Simulation summary

Within MVS, ZrCoZn (space group No. 189) is found to have a mean density of states in a window of roughly ±0.2 eV centred on EF of 0.907 states/eV per atom.
Within DFT-LDA, the (11-20) B8 magnesium telluride surface (10.5 Å film) (remark: doubtful: it includes the strain energy of another functional's geometry) is found to have a surface energy γ of 0.59 J/m2.
A nanosheet of HfW2O8 (hafnium tungstate) (space group No. 164) (1 layer) was studied in HISS, where its theoretical direct gap Eg,dir equals 6.305 eV.
CsInBr2 (space group No. 15) was studied in DD-r2SCANH, where its theoretical maximum gap around the Fermi energy equals 4.037 eV and its theoretical HOMO-LUMO gap equals 4.037 eV.